Calculated properties

When GeSi3O8 (space group Cmmm) is calculated with HSE06 hybrid DFT, the calculated E_g^dir is 6.152 eV.

When Rb2SrSnS4 (space group I-42m, No. 121) (on the lattice of K2SrSnS4) is calculated with PBEsol+D3, the calculated E_g^dir is 2.274 eV.

When Sc2AlN3 (space group I4/mmm, No. 139) is calculated with optB86b-vdW, the calculated E_g^dir is 0.392 eV.

When BaPb3S4 (space group Cmmm, No. 65) is calculated with DFT-LDA, the calculated E_g^dir is 0.794 eV.

When SrMg2O3 (space group Immm, No. 71) (on the lattice of BaMg2O3) is calculated with optB86b-vdW, the calculated E_g^dir is 3.007 eV.

When Rb4Au4Se2TeS (space group Imm2, No. 44) is calculated with HISS, the calculated E_g^dir is 3.222 eV.

When magnesium carbodiimide (MgCN2) (space group R-3m, No. 166) is calculated with HSE06 hybrid DFT, the calculated E_g^dir is 5.902 eV.

When CsTlPb2Cl6 (space group R3) is calculated with r2SCANh, the calculated E_g^dir is 3.698 eV.

We ran LAK on Ge2Si (space group Imm2, No. 44) and found that its calculated E_g^dir is 1.643 eV.

We ran HSE06+D3 on CaAgSeCl (space group R-3m, No. 166) and found that its calculated E_g^dir is 2.631 eV.

We ran sX-LDA on BSiPN4 (space group R3) (+1.5% biaxial strain in the (10-10) plane) and found that its calculated E_g^dir is 5.615 eV.

When CsC2O2 (space group C2/m, No. 12) is calculated with DD-RSH-CAM, the calculated E_g^dir is 6.325 eV.